First-principles data

Crystal & Space group & Method & Remark & Orientationally averaged electronic relative permittivity ε_r,∞ & Direction-averaged n(0) \\
\hline
Zn5S4Te & I-4m2 & GGA-PBEsol & doubtful & 6.827 & 2.613 \\